In4GaP3Sb2 (I-4m2), neutral point defect Sb(P) (next to 4 In), 30-atom cell, from the pure elements by SOGGA (remark: doubtful: it includes the strain energy of another functional's geometry) → formation energy 0.13 eV
ordered Ga0.25Al0.75As (I-42m), neutral point defect V(Al) (site 2 of 2), 32-atom cell, from the pure elements by AM05 (remark: doubtful: it includes the strain energy of another functional's geometry) → formation energy 3.71 eV
CsPd2F5 (C2/c), neutral point defect V(F) (site 2 of 2), 32-atom cell, from the pure elements by DFT (PBEsol) → formation energy 2.64 eV
Y3Ni8Ag (Cm), neutral point defect V(Ni) (site 3 of 4), 36-atom cell, from the pure elements by DFT (PBEsol) (remark: doubtful: it relaxed to a cell whose proportions differ from the given one's by over 8%) → formation energy 1.89 eV
Ba8SrPt4 (P-1), neutral C interstitial, 26-atom cell, from the pure elements by r2SCAN meta-GGA → formation energy 1.94 eV
SrPd2SiAs (I4mm), neutral Pd interstitial, 25-atom cell, from the pure elements by DFT (PBEsol) → formation energy 1.62 eV
Mg14YSn (P-6m2), neutral Y-on-Mg antisite (next to 10 Mg and 2 Y), 32-atom cell, from the pure elements by rMS-RPBEl (remark: doubtful: it includes the strain energy of another functional's geometry) → formation energy 0.30 eV
IrRh8 (I4/mmm), neutral point defect Ir(Rh) (next to 2 Ir and 10 Rh), 27-atom cell, Ir-rich by DFT (PBEsol) → formation energy -0.07 eV
Pd5Au2Cu (Pbam), neutral point defect V(Pd) (site 1 of 3), 32-atom cell, from the pure elements by PET-OMAD-S (machine-learned potential) → formation energy 1.35 eV
ordered Sn0.375Ge0.4375Si0.1875 (Pm), neutral point defect Sn(Ge) (site 2 of 7), 32-atom cell, from the pure elements by DFT (PBEsol) → formation energy -0.05 eV
Mg2IrSi2 (P4/mbm), neutral point defect Si(i), 40-atom cell, from the pure elements by MACE-MPA-0 (machine-learned potential) → formation energy 0.25 eV
ordered Sn0.3Si0.7 (Imm2), neutral point defect V(Sn) (site 2 of 3), 30-atom cell, Sn-rich by r2SCAN+SOC (remark: doubtful: it includes the strain energy of another functional's geometry) → formation energy 1.17 eV